Calculated properties

[LDA] Mg4GeTe3S2 [Cm] (remark: doubtful: it includes the strain energy of another functional's geometry): E_form = -0.88 eV/atom
[GAM] CuGaC4PN3 [R3m] (remark: doubtful: it includes the strain energy of another functional's geometry): E_form = 0.49 eV/atom